Simulation summary

spinel NiCo2S4 / r2SCAN meta-GGA / magnetic moment 0.00 Bohr magnetons per atom
Ru5Os4Ga3Al3Si9 [P-1, triclinic] / r2SCAN meta-GGA / bulk modulus 207 GPa
BaOsIrB2 [I-4m2, tetragonal], (001) surface / r2SCAN meta-GGA / surface energy σ 0.79 J m-2
CsSbAs [C2/m, monoclinic] / DD-RSH-CAM with spin-orbit coupling / computed band gap E_g 1.17 eV
Ti4NbN4 [I4/m, tetragonal] / GGA-PBEsol / volume 10.4 Å³/atom
Ca2TlIn [Fm-3m, cubic] / r2SCAN meta-GGA / volume 28.6 Å³/atom
MgSc2O4 [Fd-3m] / r2SCAN meta-GGA / heat of formation -3.56 eV atom⁻¹
Tl2CuO4 [I41/a, tetragonal] / r2SCAN+U / bulk modulus 80 GPa
SF4 [Fdd2] / HSE06+D3 / computed band gap E_g 6.73 eV
CaGe2O5 [Pbam, orthorhombic] / r2SCAN meta-GGA / absolute ratio of negative- to positive-Grüneisen mode contributions to thermal expansion at 300 K, calculated with r²SCAN 0.00 % / mean linear thermal expansion coefficient at 300 K within the full quasi-harmonic approximation (r2SCAN) 7.2 ×10⁻⁶ K⁻¹
CrNbO4 [P-421m, tetragonal] / PBEsol+U, of the electrons alone, at long wavelengths / optical anisotropy Δn 0.124 / real part of the refractive index 2.610
GdYH2O2 [I-42d, tetragonal] / r2SCAN meta-GGA / D_calc 6.17 g/cm³ / ΔE vs. competing phases 1 meV/atom / cohesive energy E_c 5.54 eV atom⁻¹
CdIn [Cmcm] / r2SCAN meta-GGA / shear modulus μ 13 GPa / modulus of elasticity in tension 35 GPa
NiPdO2 [R-3m, rhombohedral] / r2SCAN meta-GGA (remark: the magnetic order is undecided) / maximum on-site magnetic moment 1.03 μB / net magnetization 0.28 T / magnitude of the spin polarization at the Fermi level 74 % / min(E_non-FM) − E_FM 2 meV per magnetic atom
ThSiO4 [I41/a, tetragonal], gap: HSE06, wavelength: 589, thickness: 500 / r2SCAN with independent particles and HSE06's gap, at long wavelengths / zero-frequency IPA refractive index n(0) 1.88 / static birefringence Δn (IPA) 0.016; vs measured: ThSiO4 (thorite, I41/amd): refractive index 1.8 (at 589 nm, anisotropic crystal)
CsZn2Sb2 [I4/mmm], (001) surface / r2SCAN meta-GGA / surface energy σ 0.26 J m-2
TlInSe2 [R3m, rhombohedral], start: r²SCAN, carriers: electrons / G0W0 from r2SCAN, with spin-orbit coupling where it matters, at 300 K / m*_DOS (electrons, G0W0) 0.77 m₀
LiBiS2 [P3m1, trigonal] / r2SCAN meta-GGA (remark: without LO-TO splitting) / highest Γ-point phonon frequency 364 cm^-1
BeTe [P63mc, hexagonal], (11-20) surface / r2SCAN meta-GGA / surface energy σ 0.42 J m-2
GaAlTe2 [R3m, rhombohedral], temperature: 600, bands: hse06, carriers: electrons, doping: 19 / perturbation theory (r2SCAN) / clamped-ion permittivity ε_∞ used for AMSET transport calculations 7.8
CuBe18BSe20 [P2, monoclinic] / r2SCAN meta-GGA / lattice contribution to the thermal conductivity at 300 K, maximized over direction (Boltzmann equation, r2SCAN functional) 33.39 W m-1 K-1 / increase in κ_L from natural abundance to isotopically pure at 300 K in r2SCAN 25.3 %
ZnSe, temperature: 300 / r2SCAN meta-GGA / lattice contribution to the thermal conductivity at 300 K, maximized over direction (Boltzmann equation, r2SCAN functional) 19.70 W m-1 K-1 / κ_L (avg., isotopically pure, 300 K, r2SCAN-BTE) 20.91 W m-1 K-1 / four-phonon scattering fraction for heat-carrying modes at 300 K from the Boltzmann transport equation with r2SCAN 16.1 % / phonon mean free path at 50% cumulative lattice thermal conductivity at 300 K (BTE, r2SCAN) 116.0 nm / lattice thermal conductivity κ_a at 300 K from r2SCAN BTE calculations 19.70 W m-1 K-1 / κ_L along b at 300 K (r2SCAN, phonon BTE) 19.70 W m-1 K-1; vs measured: thermal conductivity 18 W/(m K) (polycrystal, CVD)
MgMnF4 [P2/c] / r2SCAN+U / D_calc 3.65 g/cm³ / ΔE vs. competing phases 7 meV/atom
Sc3B3N [P-3m1, trigonal] / GGA-PBEsol / volume 11.2 Å³/atom